DFT results

At the transition-state theory on rev-vdW-DF2//r2SCAN+rVV10 level, MoCl5 adsorbed on a full inhibitor layer of methanesulfonic acid (bound by MeSO3H + OH* → CH3SO3* + H2O; 3.6 per nm²) on amorphous Al$_{2}$O$_{3}$ with 7.2 OH per 100 Å² of surface (in-plane cell area 1.11 nm²) (remark: not checked against measurements; one patch of a glass that a learned potential made; the slab has a lower form; with estimated vibrations) shows a log10 of the rate constant of molecular desorption in s⁻¹ (250 °C) of 12.1.
According to transition-state theory on rev-vdW-DF2//r2SCAN+rVV10, HfCl4 adsorbed on Si(100)-(2×1):H with one H per dimer atom (in-plane cell area 1.18 nm²) (remark: not checked against measurements) has a log10 of the rate constant of molecular desorption in s⁻¹ (150 °C) of 12.5.
At the transition-state theory on optB88-vdW//r2SCAN+rVV10 level, tetrakis(dimethylamido)hafnium adsorbed on a full inhibitor layer of ethanethiol (bound by EtSH → C2H5S* + ½ H2; 6.1 per nm²) on W (110), bare (in-plane cell area 1.48 nm²) (remark: not checked against measurements; with estimated vibrations) shows a log10 of the rate constant of molecular desorption in s⁻¹ (150 °C) of 12.0.
At the transition-state theory on optB88-vdW//r2SCAN+rVV10 level, tetrakis(tert-butoxo)hafnium adsorbed on a full inhibitor layer of butanethiol (bound by BuSH → C4H9S* + ½ H2; 6.1 per nm²), less one molecule per cell, on Cu (111), bare (in-plane cell area 1.48 nm²) (remark: not checked against measurements; with estimated vibrations) shows a log10 of the rate constant of molecular desorption in s⁻¹ (150 °C) of 7.5, a log10 of the rate constant of molecular desorption in s⁻¹ (250 °C) of 10.1 and a log10 of the rate constant of molecular desorption in s⁻¹ (350 °C) of 11.8.